Calculated properties

rev-vdW-DF2 predicts that MoOCl4* → MoOCl3* + Cl* on tetragonal MoSi2(112), Si-terminated, 6.5 CH3 nm⁻² precoverage (1.24 nm² surface supercell) (remark: the layer has a lower arrangement that the search missed; the barrier may be too high, as the path starts above the reactants' lowest state; the surface itself rearranges; the layer rearranges into a higher form than its reference, and a lower one may exist; may include a further rebuilding of the surface) has a dTS(Mo-Cl), breaking bond of 2.95 angstrom, a ν‡ (magnitude of the imaginary frequency, fixed slab) of 71 cm^-1, a q_ads(TS), net Bader charge of -2.52 e and a zero-point energy correction to the forward activation energy of -0.01 eV.

rev-vdW-DF2 predicts that the decomposition of surface-bound MoO2Cl2 to surface-bound MoO2Cl and Cl on Mo(321) with 7.2 coadsorbed CO per nm² (1.11 nm² surface supercell) (remark: the barrier may be too high, as the path starts above the reactants' lowest state; the surface itself rearranges; the layer rearranges into a higher form than its reference, and a lower one may exist) has a dTS(Mo-Cl), breaking bond of 3.06 angstrom, a ν‡ (magnitude of the imaginary frequency, fixed slab) of 50 cm^-1, a q_ads(TS), net Bader charge of -2.02 e and a zero-point energy correction to the forward activation energy of -0.02 eV.